Computed values

- amorphous In-Ga oxide (In:Ga = 1:5), Ga atom (bonded to 4 O; 3.41 Å from the defect) at an O vacancy with two H 3.9 and 4.1 Å away (charge 0; as two H on metals; the missing O was bonded to 3 Ga; the metals nearest to the vacant site are Ga at 2.1 Å, Ga at 2.1 Å, Ga at 2.8 Å, Ga at 2.9 Å and Ga at 2.9 Å): HSE06 on r2SCAN geometries (remark: such values missed their lab check; a learned potential made the glass; includes a lasting rearrangement of the glass) ⁷¹Ga QCC (C_Q) -24.5 MHz